Calculated properties

Q: What does MACE-MPA-0 (machine-learned potential) give for CrNi3 (space group P6_3/mmc, No. 194) (remark: not the ground state)?
A: The volume per atom is 11.2 A^3/atom.

Task: estimate the DFT-PBEsol result for Mg3GeO (space group Pm-3m, No. 221) (remark: without LO-TO splitting).
Answer: highest optical phonon frequency at Γ 419 cm-1

Q: What does rVV10 give for C12H4F4Cl2O2 (space group P-1, No. 2)?
A: The ΔH_f is -0.48 eV atom⁻¹.

Task: estimate the DFT-r2SCAN result for Mn7Pd9 (space group I4/mmm, No. 139) (at 3 gigapascals) (remark: not the ground state).
Answer: calculated band gap E_g 0.00 eV

Q: What does DFT-r2SCAN give for Ba3CaPb2O9 (space group P-3m1, No. 164)?
A: The electronic density of states near the Fermi level (within about 0.4 eV) is 0.846 states/eV per atom.

Q: What does PET-OMat-S (machine-learned potential) give for CsPCl6 (space group F-43m, No. 216)?
A: The volume per atom is 36.0 A^3/atom.

Q: What does MACE-MPA-0 (machine-learned potential) give for BaVO3 (space group P2_1/m, No. 11)?
A: The volume per atom is 18.1 A^3/atom.

Q: What does HSE06+D3 give for C3H12GaN (space group R3m, No. 160) (at 4 gigapascals) (remark: doubtful)?
A: The electron effective mass m* is 1.71 m0.

Q: What does DFT (LDA) give for Sr2FeNbO6 (space group Fm-3m) (remark: doubtful: it includes the strain energy of another functional's geometry)?
A: The ΔH_f is -2.97 eV atom⁻¹.

Q: What does SCAN give for Ti2WSi3C6 (space group P3m1, No. 156) (cell parameters taken from Hf2WSi3C6)?
A: The electronic density of states near the Fermi level (within about 0.4 eV) is 0.226 states/eV per atom.

Task: estimate the SevenNet-l3i5 (machine-learned potential) result for TaV2C2 (space group Cmc2_1, No. 36).
Answer: lowest optical phonon frequency at Γ (imaginary shown as negative) 87.25 cm-1

Task: estimate the PET-MAD-S 1.6 (machine-learned potential) result for Mg2Ga2Sn3 (space group P-1, No. 2) (remark: doubtful).
Answer: ΔH_f 0.04 eV atom⁻¹

Q: What does DFT-HSE06 give for CdSc2SnO6 (space group R3, No. 146) (uniaxial strain ∥ [0001]: -0.5%)?
A: The calculated band gap E_g is 4.27 eV.

Q: What does DFT-PBEsol give for NbCo2Pt (space group Fm-3m)?
A: The ΔH_f is -0.15 eV atom⁻¹.

Q: What does DFT-HSE06 give for CoNiGeSi3 (space group R3m, No. 160)?
A: The electronic density of states near the Fermi level (within about 0.2 eV) is 0.155 states/eV per atom, the Voigt–Reuss–Hill shear modulus is 68.88 GPa, the E_Hill is 182.3 GPa, the c11 is 286.5 GPa, the c12 is 123.8 GPa and the c13 is 112.1 GPa.

Task: estimate the DFT (LDA) result for Co3Mn (space group P-6m2) (remark: doubtful).
Answer: ΔH_f -0.02 eV atom⁻¹